Computed values

Task: estimate the r2SCAN result for IrLa₃O₇ (Cmcm, no. 63) (remark: has imaginary modes; may be too low, without LO-TO splitting).
Answer: maximum phonon wavenumber 656 cm^-1

Q: What does r2SCAN give for Y₁₃Gd₃O₂₄ (C2, no. 5)?
A: The maximum phonon wavenumber is 606 cm^-1, the maximum ω_LO(Γ) is 603 cm^-1, the mean vibrational frequency is 314 cm^-1, the first-moment Debye temperature is 603 K, the largest gap in the phonon spectrum is 33 cm^-1 and the E_ZPE is 58.4 meV per atom.

Task: estimate the r2SCAN result for TiSc₂CaO₆ (R3, no. 146).
Answer: maximum phonon wavenumber 736 cm^-1, maximum ω_LO(Γ) 736 cm^-1, mean vibrational frequency 363 cm^-1, first-moment Debye temperature 697 K, largest gap in the phonon spectrum 23 cm^-1 and E_ZPE 67.5 meV per atom

Q: What does r2SCAN give for ZnBeSe2 (Cm)?
A: The maximum phonon wavenumber is 535 cm^-1, the maximum ω_LO(Γ) is 532 cm^-1, the mean vibrational frequency is 233 cm^-1, the first-moment Debye temperature is 448 K, the largest gap in the phonon spectrum is 152 cm^-1 and the E_ZPE is 43.4 meV per atom.

Q: What does r²SCAN+rVV10 give for CdKCl₃ (Pnma, no. 62)?
A: The maximum phonon wavenumber is 263 cm^-1, the maximum ω_LO(Γ) is 263 cm^-1, the mean vibrational frequency is 136 cm^-1, the first-moment Debye temperature is 262 K, the largest gap in the phonon spectrum is 9 cm^-1 and the E_ZPE is 25.4 meV per atom.

Q: What does r2SCAN give for Pb₂UO₁₀P₂ (P-1, no. 2)?
A: The maximum phonon wavenumber is 1129 cm^-1, the maximum ω_LO(Γ) is 1129 cm^-1, the mean vibrational frequency is 413 cm^-1, the first-moment Debye temperature is 793 K, the largest gap in the phonon spectrum is 174 cm^-1 and the E_ZPE is 76.9 meV per atom.

Task: estimate the r²SCAN+rVV10 result for SnI2 (C2/m).
Answer: maximum phonon wavenumber 145 cm^-1, maximum ω_LO(Γ) 142 cm^-1, mean vibrational frequency 70 cm^-1, first-moment Debye temperature 135 K, largest gap in the phonon spectrum 0 cm^-1 and E_ZPE 13.1 meV per atom

Q: What does r²SCAN+rVV10 give for BiSeCl (Pnma, no. 62)?
A: The maximum phonon wavenumber is 219 cm^-1, the maximum ω_LO(Γ) is 219 cm^-1, the mean vibrational frequency is 123 cm^-1, the first-moment Debye temperature is 235 K, the largest gap in the phonon spectrum is 0 cm^-1 and the E_ZPE is 22.8 meV per atom.

Q: What does r²SCAN+U give for CsVS₂O₈ (P-3, no. 147)?
A: The maximum phonon wavenumber is 1271 cm^-1, the mean vibrational frequency is 484 cm^-1, the first-moment Debye temperature is 928 K, the largest gap in the phonon spectrum is 315 cm^-1, the E_ZPE is 90.0 meV per atom and the mass-specific isochoric heat capacity at 298 K is 0.522 kJ/(kg K).

Q: What does r2SCAN give for CoFe₃ (P4/mmm, no. 123)?
A: The maximum phonon wavenumber is 326 cm^-1, the mean vibrational frequency is 234 cm^-1, the first-moment Debye temperature is 448 K, the largest gap in the phonon spectrum is 0 cm^-1, the E_ZPE is 43.5 meV per atom and the mass-specific isochoric heat capacity at 298 K is 0.395 kJ/(kg K).

Task: estimate the r2SCAN result for Cu2ScAlO4 (P-3m1).
Answer: maximum phonon wavenumber 807 cm^-1, maximum ω_LO(Γ) 807 cm^-1, mean vibrational frequency 366 cm^-1, first-moment Debye temperature 701 K, largest gap in the phonon spectrum 26 cm^-1 and E_ZPE 68.0 meV per atom

Task: estimate the r²SCAN+U result for NiGaAlO4 (Imma).
Answer: maximum phonon wavenumber 787 cm^-1, maximum ω_LO(Γ) 787 cm^-1, mean vibrational frequency 421 cm^-1, first-moment Debye temperature 807 K, largest gap in the phonon spectrum 0 cm^-1 and E_ZPE 78.2 meV per atom

Q: What does r2SCAN give for La₄O₄Se₂S (Amm2, no. 38)?
A: The maximum phonon wavenumber is 529 cm^-1, the maximum ω_LO(Γ) is 516 cm^-1, the mean vibrational frequency is 219 cm^-1, the first-moment Debye temperature is 420 K, the largest gap in the phonon spectrum is 29 cm^-1 and the E_ZPE is 40.7 meV per atom.

Task: estimate the r2SCAN result for BaAl₂O₇B₂ (R32, no. 155).
Answer: maximum phonon wavenumber 1407 cm^-1, maximum ω_LO(Γ) 1407 cm^-1, mean vibrational frequency 531 cm^-1, first-moment Debye temperature 1018 K, largest gap in the phonon spectrum 285 cm^-1 and E_ZPE 98.7 meV per atom

Q: What does r²SCAN+rVV10 give for CuLaBaTe₃ (Pnma, no. 62)?
A: The maximum phonon wavenumber is 177 cm^-1, the maximum ω_LO(Γ) is 177 cm^-1, the mean vibrational frequency is 96 cm^-1, the first-moment Debye temperature is 184 K, the largest gap in the phonon spectrum is 0 cm^-1 and the E_ZPE is 17.8 meV per atom.

Task: estimate the r²SCAN+rVV10 result for MgGa2SnAs4 (I-42m).
Answer: maximum phonon wavenumber 339 cm^-1, maximum ω_LO(Γ) 339 cm^-1, mean vibrational frequency 178 cm^-1, first-moment Debye temperature 341 K, largest gap in the phonon spectrum 42 cm^-1 and E_ZPE 33.1 meV per atom

Task: estimate the r²SCAN+rVV10 result for Ga7Te10 (R32).
Answer: maximum phonon wavenumber 255 cm^-1, mean vibrational frequency 127 cm^-1, first-moment Debye temperature 244 K, largest gap in the phonon spectrum 14 cm^-1, E_ZPE 23.6 meV per atom and mass-specific isochoric heat capacity at 298 K 0.231 kJ/(kg K)

Task: estimate the r2SCAN result for GaP₃O₉ (P2₁/c, no. 14).
Answer: maximum phonon wavenumber 1361 cm^-1, maximum ω_LO(Γ) 1347 cm^-1, mean vibrational frequency 547 cm^-1, first-moment Debye temperature 1050 K, largest gap in the phonon spectrum 94 cm^-1 and E_ZPE 101.8 meV per atom

Q: What does r2SCAN give for SnCdCu₂SeS₃ (Cm, no. 8) (remark: may be too low, without LO-TO splitting)?
A: The maximum phonon wavenumber is 343 cm^-1.

Q: What does r2SCAN give for CsNO₂ (P3₁21, no. 152)?
A: The maximum phonon wavenumber is 1352 cm^-1, the mean vibrational frequency is 358 cm^-1, the first-moment Debye temperature is 686 K, the largest gap in the phonon spectrum is 610 cm^-1, the E_ZPE is 66.5 meV per atom and the mass-specific isochoric heat capacity at 298 K is 0.430 kJ/(kg K).

Q: What does r2SCAN give for FeK₂C₄O₄ (Fddd, no. 70)?
A: The maximum phonon wavenumber is 1934 cm^-1, the mean vibrational frequency is 479 cm^-1, the first-moment Debye temperature is 918 K, the largest gap in the phonon spectrum is 1033 cm^-1, the E_ZPE is 89.0 meV per atom and the mass-specific isochoric heat capacity at 298 K is 0.793 kJ/(kg K).

Q: What does r2SCAN give for Cu₂Si₂As₃P (C2, no. 5)?
A: The maximum phonon wavenumber is 443 cm^-1, the mean vibrational frequency is 219 cm^-1, the first-moment Debye temperature is 420 K, the largest gap in the phonon spectrum is 37 cm^-1, the E_ZPE is 40.7 meV per atom and the mass-specific isochoric heat capacity at 298 K is 0.407 kJ/(kg K).

Task: estimate the r²SCAN+U result for V₂HfF₈ (C2/m, no. 12).
Answer: maximum phonon wavenumber 637 cm^-1, mean vibrational frequency 280 cm^-1, first-moment Debye temperature 537 K, largest gap in the phonon spectrum 34 cm^-1, E_ZPE 52.1 meV per atom and mass-specific isochoric heat capacity at 298 K 0.533 kJ/(kg K)

Task: estimate the r²SCAN+rVV10 result for SiSeS (Ima2, no. 46).
Answer: maximum phonon wavenumber 601 cm^-1, maximum ω_LO(Γ) 592 cm^-1, mean vibrational frequency 260 cm^-1, first-moment Debye temperature 498 K, largest gap in the phonon spectrum 42 cm^-1 and E_ZPE 48.3 meV per atom